Task: estimate the r2SCAN on HSE06 geometries result for the point defect Rh_Ti in rutile TiO2 (charge 0, spin 1/2, about C2h symmetry, nucleus: Rh with 6 O at 1.95 to 2.00 Å, part of the defect and with the most spin) (remark: transition-metal guests' couplings missed their lab check; the orbital term is left out, and may be large).
Answer: ¹⁰³Rh isotropic hyperfine coupling constant A_iso 37.9 MHz and anisotropic ¹⁰³Rh hyperfine constant b (A∥ = a + 2b) 18.1 MHz

Task: estimate the r2SCAN-D4/SMD//B3LYP-D4 with 12 explicit outer waters result for the acid dissociation [Ce(C6H5O7)(H2O)6] ⇌ [Ce(C6H5O7)(OH)(H2O)4]⁻ + H2O + H⁺ in aqueous solution (ligand, in any protonation state: citrate) (remark: the same calculation in ωB97M-V/SMD missed its lab check; the method's mean absolute error on like measurements is 2.6 log units; Ce's f orbital was held fixed, which can move it by several kJ/mol).
Answer: acidity constant pK_a at 25 °C 6.9